Simulation summary

the aqueous cleavage of the Al-As bond of Al(OH)2(H2O)-AsH2 (a cluster model of AlAs) by HBr, 3 further explicit waters, etchant at 1 mol/L, its parts already together, an alternative to the lowest path found, a path on which the metal first binds the new group by LC-ωPBE-D3(BJ)/SMD//B3LYP-D4 (remark: this method missed its lab check; the metal has fewer neighbors than in many solids, so may react far more easily than its film; the metal may hold too few waters; ωB97M-V's barriers on metals are below measured ones) -> overall free-energy barrier ΔG‡ (25 °C, largest climb from the reactants or any earlier minimum) 40.1 kJ/mol